Calculated properties

Within DFT (r2SCAN), Sn7S2SeTe4 (R3m, No. 160) is found to have a mass density of 5.939 g/cm^3, a mean NN distance of 2.965 angstrom, a unit-cell parameter a of 4.348 angstrom and a lattice parameter c of 76.03 angstrom.

SrGeF (R-3m) was studied in PBEsol+D3(BJ) (remark: doubtful: it includes the strain energy of another functional's geometry), where its E_f equals -2.26 eV atom⁻¹.

Within r²SCAN+D3(BJ), IFCl2 (P-1, No. 2) is found to have a shear modulus (VRH average) of 5.69 GPa, a Hill-averaged Young's modulus of 14.40 GPa and a Poisson's ratio (Voigt–Reuss–Hill average) of 0.266.

Ni4Au3 (I4/mmm) (no spin) was studied in DFT (r2SCAN), where its mean atomic volume equals 13.5 Å³/atom.